Cd7HgS8 (#156) was studied in r²SCAN, where its effective mass of electrons equals 0.14 m_e. TiCoSi (#189) was studied in r²SCAN, where its cell length a equals 5.971 Å, its c-axis lattice parameter equals 3.705 Å, its density ρ equals 5.875 g/cm^3 and its ⟨dNN⟩ equals 2.398 Å. WAs2 (#12) (under biaxial strain of +2.4% in the (010) plane) was studied in DFT-LDA, where its theoretical band gap equals 0.00 eV. RhPdAs (#216) was studied in RPA@r²SCAN (remark: doubtful: it includes the strain energy of another functional's geometry), where its formation energy equals -0.36 eV/atom.